According to PBEsol, the band of the Si-H stretch of SiH bonded to C and two Si (one mode per cell) at the reacting site after the step SiH2Cl2(g) → SiHCl2* + H* (at the two atoms of one dimer (bare Si and bare C)) on bare Si(001)-2×1 (simulation cell of 2.4 nm²) (remark: not checked against measurements; the product may have lower forms) has an infrared band strength per cell for out-of-plane polarisation of 8.5 km/mol.